[DFT-LDA] Zr8CuNiGa2 (P422) (remark: doubtful: it includes the strain energy of another functional's geometry): energy of mixing from Zr4NiGa and Zr4CuGa in the P4/mcc structure = 6.476 meV/atom